Simulation summary

Task: estimate the r2SCAN result for the (110) surface of Na2Ti6O13 in C2/m.
Answer: surface energy γ 0.88 J/m²

Q: What does r2SCAN give for the (101) facet of La$_{3}$NbO$_{7}$ in No. 63?
A: The surface energy γ is 0.88 J/m².

Q: What does r2SCAN give for the (211) facet of BaMg$_{2}$F$_{6}$ in No. 62?
A: The surface energy γ is 0.65 J/m².

Q: What does PBEsol give for the (103) facet of Fe$_{3}$AlSi$_{2}$ in No. 123 (spin-restricted)?
A: The surface energy γ is 2.49 J/m².

Q: What does r2SCAN+rVV10 give for the (331) facet of L21 ThAu$_{2}$In (remark: perhaps lowered by a distortion)?
A: The surface energy γ is 1.29 J/m².

Task: estimate the r2SCAN result for the (201) facet of Co$_{5}$Ru$_{11}$ in No. 123.
Answer: surface energy γ 2.60 J/m²

Task: estimate the r2SCAN+rVV10 result for the (41$\bar{5}$0) facet of PN$_{5}$S$_{3}$F$_{2}$ in No. 160.
Answer: surface energy γ 0.12 J/m²

Q: What does r2SCAN give for the (0001) facet of Zr$_{3}$Al$_{3}$C$_{5}$ in No. 194?
A: The surface energy γ is 1.78 J/m².

Q: What does r2SCAN give for the (113) surface of GdCd2Sn in P4/mmm?
A: The surface energy γ is 0.83 J/m².

Task: estimate the r2SCAN+D4 result for the (01$\bar{1}$5) facet of bismuth arsenide (BiAs) in No. 160.
Answer: surface energy γ 0.48 J/m²

Task: estimate the r2SCAN result for the (20$\bar{2}$1) facet of MnBe$_{2}$ in No. 194.
Answer: surface energy γ 2.66 J/m²

Task: estimate the r2SCAN result for the (11-21) surface of MgZn4O5 in P3m1 (remark: may be polar).
Answer: surface energy γ 1.36 J/m²